Calculated properties

crystal; symmetry; system; theory; remark; work function φ [eV]
Ti₂MgC; R3m, No. 160; (112̄0) surface plane, 9.2 Å film; GGA-PBEsol; -; 3.33
NbZr₄C₄; -; (001) film, about 9 Å thick (on the ordered crystal's own axes), with B for the outermost C; GGA-PBEsol; -; 4.41
Ni₂AsSe₂; P6₃/mmc, No. 194; sheet, 2 layers; rev-vdW-DF2; -; 5.39
Co₃Si; I4/mcm, No. 140; (101) surface plane, 4.0 Å film; r²SCAN; doubtful; 4.91
Bi₂RhMg₆; P6̄2m, No. 189; (101̄0) surface plane, 14.0 Å film; HSE06; doubtful; 3.71
AgNiPt₂; -; (11-20) film, about 8 Å thick; HSE12; doubtful; 4.42
Ru₅Nb₂Ta; Pbam, No. 55; (100) surface plane, 13.5 Å film; r2SCAN+SOC; -; 4.15
MnCo4Ni8; C2/m; (100) surface, 11.7 Å film; HSE06; -; 4.04
PdPt₅; P4/mmm, No. 123; (110) surface plane, 3.9 Å film; r²SCAN; -; 5.65
CuIr₂Sr₂Si₃; Amm2, No. 38; (010) surface plane, 4.2 Å film; r²SCAN; -; 3.10
AlCoLa; C2/m, No. 12; (010) surface plane, 4.4 Å film; r²SCAN; -; 2.10
AlAu; Pnma, No. 62; (010) surface plane, 3.5 Å film; HSE06; -; 4.38